Within HSE06 with spin–orbit coupling, conduction-band electrons in Na3TaF8 [C2/c] (remark: The electrons are so heavy that they may hop rather than move in bands, which the calculation assumes) is found to have a Seebeck coefficient at 600 K (doping 1e+18 per cm³) of -796 μV/K, a Seebeck coefficient at 600 K (doping 1e+19 per cm³) of -597 μV/K, a Seebeck coefficient at 600 K (doping 1e+20 per cm³) of -399 μV/K and a Seebeck coefficient at 600 K (doping 1e+21 per cm³) of -197 μV/K. CaTi2O2(PO4)2 [Fdd2] was studied in r²SCAN, where its largest longitudinal e equals 1.15 C/m², its largest longitudinal d equals 5.8 pC/N, its largest shear d equals 8.6 pC/N, its size of hydrostatic d equals 4.5 pC/N, its largest longitudinal g equals 31.9 mV m/N and its largest thickness coupling k2 equals 3.0 %. Within r2SCAN+U, YBi2FeO6 [R3] is found to have a highest phonon frequency of 635 cm-1, a mean phonon frequency of 280 cm-1, a Debye temperature of the mean phonon frequency of 538 K, a widest phonon gap of 25 cm-1, a zero point energy of 52.1 meV/atom and an isochoric specific heat at 298 K of 0.317 J/(g K). CuZn2GaS4 [I-42m] (at 300 K) was studied in r²SCAN, where its median free path (heat carriers) equals 310 nm, its median speed (heat carriers) equals 2.9 km/s and its median lifetime (heat carriers) equals 100 ps.